Within transition-state theory on HSE06-D3(BJ)//r²SCAN+rVV10 with a ωB97M-V cluster correction, the reaction SiH2Cl2(g) → SiHCl2* + H* (dissociative adsorption) at the two atoms of the upper terrace's last dimer (bare Si and bare Si) on otherwise hydrogen-covered silicon (001)-(2×1) surface with SB steps in the rebonded configuration (4.73 nm² surface cell) (remark: r2SCAN+rVV10 missed its lab check on barriers) is found to have a log10 of the gas-surface reaction rate in s⁻¹ per free site at a reactant gas pressure of 1 Torr and 400 °C of 1.9, a log10 of the gas-surface reaction rate in s⁻¹ per free site at a reactant gas pressure of 1 Torr and 600 °C of 1.8, a log10 of the gas-surface reaction rate in s⁻¹ per free site at a reactant gas pressure of 1 Torr and 800 °C of 1.8, a log10 of the gas-surface reaction rate in s⁻¹ per free site at a reactant gas pressure of 1 Torr and 1000 °C of 1.8, a log10 k_ads→TS (k in s⁻¹) at 400 °C of 9.7 and a log10 k_ads→TS (k in s⁻¹) at 600 °C of 10.0.